orthorhombic TcMo₄SiB₂ (space group Amm2) was studied in r²SCAN with the coupling to phonons, where its Sommerfeld coefficient γ (r2SCAN, SOC-corrected where applicable) equals 17.84 mJ/(mol K²). 1T-SiTe₂ was studied in Eliashberg theory (on r²SCAN's linear response, with PBEsol's spin-orbit correction) (remark: relaxed again to a c axis 6% longer than its try's), where its Sommerfeld coefficient γ (r2SCAN, SOC-corrected where applicable) equals 6.17 mJ/(mol K²), its anisotropic Migdal–Eliashberg critical temperature Tc (r²SCAN, SOC-corrected where applicable) equals 4.3 K, its electron-phonon coupling constant equals 0.79 and its superconducting transition temperature from isotropic Eliashberg theory equals 3.9 K. trigonal CuBaK (space group P3̄m1) (spin-orbit: if heavy) was studied in r²SCAN with the coupling to phonons, where its Sommerfeld coefficient γ (r2SCAN, SOC-corrected where applicable) equals 6.00 mJ/(mol K²). Within r²SCAN with the coupling to phonons, tetragonal In₂Mg₆N (space group P4/mmm) is found to have a Sommerfeld coefficient γ (r2SCAN, SOC-corrected where applicable) of 8.44 mJ/(mol K²). Nb4MoGaAl2 (space group I4/mcm) was studied in r²SCAN with the coupling to phonons, where its Sommerfeld coefficient γ (r2SCAN, SOC-corrected where applicable) equals 11.20 mJ/(mol K²). tetragonal Zn₂HgZr₂ (space group P4/mbm) was studied in Eliashberg theory (on r²SCAN's linear response, with PBEsol's spin-orbit correction), where its Sommerfeld coefficient γ (r2SCAN, SOC-corrected where applicable) equals 4.02 mJ/(mol K²), its anisotropic Migdal–Eliashberg critical temperature Tc (r²SCAN, SOC-corrected where applicable) equals 0.0 K, its electron-phonon coupling constant equals 0.22, its superconducting transition temperature from isotropic Eliashberg theory equals 0.0 K, its product λ⟨ω²⟩ of EPC constant and mean square phonon frequency in r2SCAN, with any SOC correction equals 50 meV² and its r2SCAN logarithmically averaged phonon energy ħω_log, with the spin-orbit coupling correction if any equals 10.7 meV. ScIn2S4 (space group Cmmm) was studied in r²SCAN with the coupling to phonons, where its Sommerfeld coefficient γ (r2SCAN, SOC-corrected where applicable) equals 3.02 mJ/(mol K²). tetragonal InY₃N₃ (space group P4/mmm) (spin-orbit: if heavy) was studied in r²SCAN with the coupling to phonons, where its Sommerfeld coefficient γ (r2SCAN, SOC-corrected where applicable) equals 4.53 mJ/(mol K²). Within r²SCAN with the coupling to phonons, hexagonal Ru₃Ti₃AsP₂ (space group P6̄2m) (spin-orbit: if heavy) is found to have a Sommerfeld coefficient γ (r2SCAN, SOC-corrected where applicable) of 30.02 mJ/(mol K²). monoclinic Ti₃ScN₃ (space group Cm) (spin-orbit: if heavy) was studied in r²SCAN with the coupling to phonons, where its Sommerfeld coefficient γ (r2SCAN, SOC-corrected where applicable) equals 9.29 mJ/(mol K²). Cu3Au-type Ir₃Ti was studied in Eliashberg theory (on r²SCAN's linear response, with PBEsol's spin-orbit correction), where its Sommerfeld coefficient γ (r2SCAN, SOC-corrected where applicable) equals 9.16 mJ/(mol K²), its anisotropic Migdal–Eliashberg critical temperature Tc (r²SCAN, SOC-corrected where applicable) equals 0.6 K, its electron-phonon coupling constant equals 0.41, its superconducting transition temperature from isotropic Eliashberg theory equals 0.4 K, its clean-limit λL (r2SCAN, SOC-corrected where applicable) equals 42 nm and its superconducting coherence length in the clean limit equals 1252 nm. tetragonal RhLi₄H₄ (space group I4/m) (spin-orbit: if heavy) was studied in r²SCAN with the coupling to phonons, where its Sommerfeld coefficient γ (r2SCAN, SOC-corrected where applicable) equals 3.51 mJ/(mol K²).